HSE06+SOC gives hole carriers in NaIO2F2 (space group Cmcm) a Seebeck coefficient at 900 K (doping 1e+18 per cm³) of 860 μV/K, a Seebeck coefficient at 900 K (doping 1e+19 per cm³) of 661 μV/K, a Seebeck coefficient at 900 K (doping 1e+20 per cm³) of 463 μV/K and a Seebeck coefficient at 900 K (doping 1e+21 per cm³) of 262 μV/K.

HSE06+SOC predicts that hole carriers in HgAg2GeTe3S (space group Cm) has a Seebeck coefficient at 900 K (doping 1e+18 per cm³) of 169 μV/K, a Seebeck coefficient at 900 K (doping 1e+19 per cm³) of 414 μV/K, a Seebeck coefficient at 900 K (doping 1e+20 per cm³) of 250 μV/K and a Seebeck coefficient at 900 K (doping 1e+21 per cm³) of 117 μV/K.